DFT results

Ni(111) in contact with Nb2O5(100)
functional: r²SCAN+rVV10 with HSE06 band edges
n-type Schottky barrier height: 0.48 eV

CuAu(101) in contact with W-terminated W2B(001)
functional: r²SCAN+rVV10
interface separation energy: 4.05 J/m²
work of adhesion (limited to the metal's work of cohesion): 2.81 J/m²
contact angle θ: 0 °
interfacial distance: 2.19 angstrom

KLaS2(0001) covered by NiTe2(0001)
functional: r²SCAN+rVV10
closest atomic contact across the interface: 3.45 angstrom
potential step due to the interface dipole: 1.93 eV

Ir(001) on La-ended La2SiO5(010) (X1 oxyorthosilicate structure)
functional: r²SCAN+rVV10 with HSE06 band edges
n-type Schottky barrier height: 3.06 eV

ZnCdSe (Zn fraction 0.8125)/In0.3125Ga0.6875As0.625P0.375 heterojunction, (110) orientation, at the in-plane lattice constant of Ge
functional: HSE06 with spin–orbit coupling
barrier height for holes going from the first layer to the second layer: -0.774 eV
calculated bandgap of the first layer: 2.072 eV
calculated bandgap of the second layer: 1.341 eV

CuZn(110) on SiC(110) (zinc blende structure)
functional: r²SCAN+rVV10
remark: this method failed its lab check
interface separation energy: 2.41 J/m²
work of adhesion (limited to the metal's work of cohesion): 2.41 J/m²
contact angle θ: 60 °

Fm-3m NbC(100) on P63/mmc Pm(0001)
functional: r²SCAN+rVV10
work of separation per unit area: 2.67 J/m²
closest atomic contact across the interface: 2.53 angstrom
contact potential difference (CPD): 0.36 eV

Mo(110) covered by cubic ZrO2(110)
functional: r²SCAN+rVV10
remark: an idealized interface; this method failed its lab check
reciprocal of the frozen-ion interface capacitance per unit area: -1.7 m²/F
EOT increase with ions held fixed: -0.6 angstrom

amorphous Ga0.9Er0.1O1.09N0.27 on GaN
functional: DFT (r2SCAN)
remark: a learned potential made the glass
insulator density: 5.572 g/cm³
high-frequency dielectric constant of the insulator: 3.876

P-6m2 InSe(0001) on Fdd2 Au2O3(010)
functional: r²SCAN+rVV10 with HSE06 band edges
barrier height for holes going from the film to the substrate: 0.34 eV
barrier height for electrons going from the substrate to the film: -1.06 eV

amorphous SiO2/largely crystalline HfO2 with an oxide layer of 75% Li and 25% Na
functional: DFT (r2SCAN)
remark: a learned potential made the glass
change in threshold voltage: -1.028 V
thickness increase: 1.077 angstrom
energy per cation relative to the crystalline oxide: -0.856 eV

tetragonal GeO2(110) covered by cubic BN(110)
functional: r²SCAN+rVV10
work of separation per unit area: 0.20 J/m²
closest atomic contact across the interface: 1.47 angstrom
potential step due to the interface dipole: 0.94 eV

YNi on an InAlP2(110) substrate
functional: r²SCAN with HSE06 band edges
remark: this method failed its lab check
n-type Schottky barrier height: 0.92 eV
p-type Schottky barrier height: 1.31 eV

PtCoO2(0001)/KH(100) contact
functional: r²SCAN+rVV10 with HSE06 band edges
remark: this method failed a lab check: a barrier's change between two metals on one substrate
n-type Schottky barrier height: 1.15 eV
p-type Schottky barrier height: 3.36 eV

GaSb(100)/cubic CdSe(100) interface, coincidence cell 3
functional: r²SCAN+rVV10
barrier height for holes going from the film to the substrate: 1.09 eV

FeP2(010) covered by NiSi(001)
functional: r²SCAN+rVV10
remark: this method failed a lab check: work of separation
work of separation per unit area: 2.74 J/m²